First-principles data

[PBE0-D3(BJ)/SMD//B3LYP-D4] wet-etch reaction in which aqueous HF2⁻ breaks the Si-Si bond of silicon modeled as a SiF3-SiH2SiH3 cluster, explicit solvation by 3 further H2O, 1 mol dm⁻³ etchant, by an associative mechanism (remark: this method missed its lab check; the change with temperature is unreliable): per-bond log10 TST rate (rate in s⁻¹) for 1 M etchant at T = 80 °C = 3.8
[r²SCAN-D4/SMD//B3LYP-D4] Si–Ge bond oxidation by aqueous H2O2/NH3 in the SiH(OH)2-GeH3 cluster model of SiGe, 3 additional explicit water molecules, 1 M preassociated etchant, stepwise oxidation (remark: this method missed its lab check; the change with temperature is unreliable; ωB97M-V's barriers for Ge and SiGe are far above those from measured etch rates): log10(k_Eyring/s⁻¹) per bond at 80 °C with 1 mol/L pre-associated etchant = 6.3
[ωB97M-V/C-PCM//B3LYP-D4] the aqueous cleavage of the Si-H bond of SiH(NH2)2-H (a cluster model of hydrogen-rich nitride or polysilazane) by HF, 3 further explicit waters, etchant at 1 mol/L, associative path (remark: this method missed its lab check; the change with temperature is unreliable; probably overstates the barrier, as another protonated group would leave first): per-bond log10 TST rate (rate in s⁻¹) for 1 M etchant at T = 80 °C = -0.2
[ωB97M-V/C-PCM//B3LYP-D4] the aqueous cleavage of the Si-N bond of SiH(OH)2-NHSiH3 (a cluster model of silicon nitride) by two HF, 3 further explicit waters, etchant at 1 mol/L, its parts already together, associative path (remark: this method missed its lab check; the change with temperature is unreliable; ωB97M-V's Si-N barriers are far below those from measured etch rates): log10(k_Eyring/s⁻¹) per bond at 80 °C with 1 mol/L pre-associated etchant = 4.1
[r²SCAN-D4/SMD//B3LYP-D4] Sn-N bond-breaking reaction in wet etching of an oxidized tin nitride surface (modeled as the cluster Sn(OH)3-NHSn(OH)3) by aqueous HCl, 1 M pre-complexed etchant, +3 explicit H2O, new metal-ligand bond forms first (remark: this method missed its lab check; the change with temperature is unreliable; the metal has fewer neighbors than in many solids, so may react far more easily than its film; the metal may hold too few waters; ωB97M-V's barriers on metals are below measured ones; forms with a further bridge, which can be much lower, were left out): log10(k_Eyring/s⁻¹) per bond at 80 °C with 1 mol/L pre-associated etchant = 1.7
[LC-ωPBE-D3(BJ)/SMD//B3LYP-D4] aqueous reaction of the F⁻ ion with B(OH)2-OSi(OH)3 (a cluster representing borosilicate glass) that breaks the B-O bond, explicit solvation by 6 further H2O, 1 mol dm⁻³ etchant, by an associative mechanism (remark: this method missed its lab check; the change with temperature is unreliable): per-bond log10 TST rate (rate in s⁻¹) for 1 M etchant at T = 80 °C = 2.9
[r²SCAN-D4/SMD//B3LYP-D4] TaO(OH)2–OTaO(OH)2 + H2O (aqueous Ta–O cleavage, Ta2O5 cluster model), cluster-continuum, 1 added explicit waters, pure H2O, hydrolysis path (remark: this method missed its lab check; the change with temperature is unreliable; rough, as its top isn't a saddle; the metal has fewer neighbors than in many solids, so may react far more easily than its film; the metal may hold too few waters; ωB97M-V's barriers on metals are below measured ones; forms with a further bridge, which can be much lower, were left out): base-10 logarithm of the per-bond Eyring rate (s⁻¹) in neat water at 80 °C = 4.6, base-10 logarithm of the per-bond Eyring rate (s⁻¹) in neat water at 160 °C = 6.0
[PBE0-D3(BJ)/SMD//B3LYP-D4] reaction of H3PO4 with Si(OH)2F–OSiH3 (model compound for SiO2) that cleaves the Si–O linkage in aqueous solution, explicit solvation by 2 further H2O, 1 mol dm⁻³ etchant, by an associative mechanism (remark: this method missed its lab check; the change with temperature is unreliable): per-bond log10 TST rate (rate in s⁻¹) for 1 M etchant at T = 80 °C = 3.6, per-bond log10 TST rate (rate in s⁻¹) for 1 M etchant at T = 160 °C = 3.4
[ωB97M-V/C-PCM//B3LYP-D4] the aqueous cleavage of the B-N bond of B(NH2)2-NHB(NH2)2 (a cluster model of boron nitride) by HF2⁻, 3 further explicit waters, etchant at 1 mol/L, associative path (remark: this method missed its lab check; the change with temperature is unreliable): per-bond log10 TST rate (rate in s⁻¹) for 1 M etchant at T = 80 °C = -0.4
[LC-ωPBE-D3(BJ)/SMD//B3LYP-D4] oxidation of the Si-Si bond of SiH(OH)-Si by H2O2 with F⁻ in water, on an edge of a ten-atom silicon cage capped with H as on a (100) face (cluster model), 3 additional explicit water molecules, 1 M preassociated etchant, stepwise oxidation (remark: this method missed its lab check; the change with temperature is unreliable): log10(k_Eyring/s⁻¹) per bond at 80 °C with 1 mol/L pre-associated etchant = -0.3
[PBE0-D3(BJ)/SMD//B3LYP-D4] Si-H cleavage by OH⁻(aq) in Si(SiH3)3-H (cluster model for Si), explicit solvation by 2 further H2O, 1 mol dm⁻³ etchant, by an associative mechanism (remark: this method missed its lab check; the change with temperature is unreliable): per-bond log10 TST rate (rate in s⁻¹) for 1 M etchant at T = 80 °C = 2.3
[ωB97M-V/C-PCM//B3LYP-D4] aqueous cleavage of the Si-O bond of SiF-O at a corner of the cube Si8O12, whose other corners bear H (a cluster model of SiO2) by HF2⁻, explicit solvation by 3 further H2O, 1 mol dm⁻³ etchant, by an associative mechanism (remark: this method missed its lab check; the change with temperature is unreliable): per-bond log10 TST rate (rate in s⁻¹) for 1 M etchant at T = 80 °C = 3.8
[LC-ωPBE-D3(BJ)/SMD//B3LYP-D4] breaking of the Si-O bond in a cluster model of SiO2, SiF3-OSiH3, on reaction with OH⁻ in the aqueous phase, 1 extra explicit H2O, 1 M etchant, associative mechanism (remark: this method missed its lab check; the change with temperature is unreliable; with so few waters the barrier may be far off): per-bond log10 TST rate (rate in s⁻¹) for 1 M etchant at T = 80 °C = -0.5